Calculated properties

[RPBE on rescaled r2SCAN geometries] cubic Al3Sc (space group Pm-3m), freestanding 0.72-nm-thick (110)-oriented thin film, 5 atomic layers, Al-terminated on both sides, ordered O adlayer of 4.2 atoms/nm² on the top surface, T = 300 K, transport along [001] (remark: not checked against measurements): electrical conductivity normalized to the bulk value for the same constant relaxation time = 0.406
[r2SCAN] cubic CoSi2 (space group Fm-3m), freestanding 0.75-nm-thick (110)-oriented thin film, 4 atomic layers thick, top surface covered by an ordered fluorine overlayer at 5 atoms nm⁻², T = 300 K, current ∥ [1-10] (remark: not checked against measurements): electrical conductivity normalized to the bulk value for the same constant relaxation time = 0.362